| crystal | symmetry | system | functional | result |
|---|---|---|---|---|
| ordered Ba0.25Sr0.75S | P4/mmm, #123 | - | PBEsol | calculated Eg^dir 2.141 eV |
| orthorhombic SrNbO3 | - | (001) slab, film thickness 11.3 Å | TM | DOS within ~0.2 eV of EF 0.422 states/eV per atom |